Computed values

At the PBEsol level, lithium silver fluoride (Li2AgF3) in P-3m1, #164 (at a pressure of 3 GPa) shows an effective mass of electrons of 1.07 m_0.
According to optB88-vdW, Os3Al in Fm-3m has a N(E) within ~0.2 eV of EF of 1.048 states/eV per atom and an average vF of 2.552 10⁵ m/s.
At the PBEsol level, CsRb3P2Cl10 in Pmm2, #25 shows an elastic-constant Debye temperature TD of 164.7 K.
According to r2SCAN+D3(BJ), hafnium sulfide (HfS5) in Cmcm, #63 has an enthalpy of formation of -0.86 eV atom⁻¹.
According to LDA, WCo3 intermetallic in P-6m2, #187 has a N(E) within ~0.2 eV of EF of 1.247 states/eV per atom, an average vF of 2.679 10⁵ m/s, an electron spin polarization in an energy window around EF of -11.81 % and a highest spin magnetic moment among all atomic sites of 1.508 Bohr magnetons.
According to r2SCAN, FeCo4Pt8 in C2/m (at 8 GPa) has a mean atomic volume of 13.5 Å^3/atom.
According to HSE06, sodium trichloride in R-3m, #166 (+0.5% uniaxial deformation along [1-100]) has a calculated band-gap energy of 3.67 eV.
At the PBEsol+DMFT level, VMnPt4Al2 intermetallic in P4mm, #99 shows a largest paramagnetic-state d-shell local moment at long times of 3.613 Bohr magnetons and an instantaneous d-shell moment (maximum over sites) of 3.753 Bohr magnetons.
According to rigid-ion Morse (force field), lithium niobate-type zinc metagermanate (-2.4% (11-20) biaxial strain) has a mean atomic volume of 9.2 Å^3/atom.
At the PBEsol level, TaNbWMo intermetallic in F-43m, #216 (+1.5% uniaxial deformation along [001]) shows a calculated band-gap energy of 0.00 eV.
At the r2SCAN level, SrCu2GeS4 in P3221, #154 shows a median optical transition energy E_med of 5.372 eV.
According to B3PW91, Ga5Sb3Se3 in Pmm2, #25 has a calculated lowest direct band-gap energy E_dir of 1.092 eV.